Simulation summary

formula	system	functional	remark	result
clean wurtzite ZnO(10-10)	Mo atom (in ClMoO2; bonded to 2 O and Cl, and to 2 O of the surface) of reacted MoO2Cl2 (split into ClMoO2 (on O and Zn) and Cl (on Zn)), coverage 0.75 per nm²	r2SCAN on r2SCAN+rVV10 geometries	other products may be lower; less sure, as electrons probably drifted into a level that the hole pulls down	Bader charge on Mo in the core-hole state, including the charge of the hole 2.33 e; Bader electrons gained by the adsorbate upon core-hole creation (overestimates the charge transfer) 0.71
clean Mo(110) surface	surface Mo atom (bonded to 10 Mo, and to Br of the adsorbate; level with the adsorbate-free surface's top heavy atom; one of 9 alike) beside reacted SiBr4 (split into BrSi (on Mo) and 3 × Br (on Mo)), coverage 0.89 per nm²	r2SCAN on r2SCAN+rVV10 geometries	other products may be lower	ground-state QTAIM charge of Mo 0.13 e; Bader charge on Mo in the core-hole state, including the charge of the hole -0.30 e
Ir(111)-(2×2) with 0.25 ML of O in fcc sites	Mo atom (bonded to O and 4 Cl, and to O of the surface) of intact adsorbed MoOCl4, coverage 0.98 per nm²	r2SCAN on r2SCAN+rVV10 geometries	at best metastable, as a reacted form is lower	ground-state QTAIM charge of Mo 2.15 e; Bader charge on Mo in the core-hole state, including the charge of the hole 1.70 e; Bader electrons gained by the adsorbate upon core-hole creation (overestimates the charge transfer) 1.15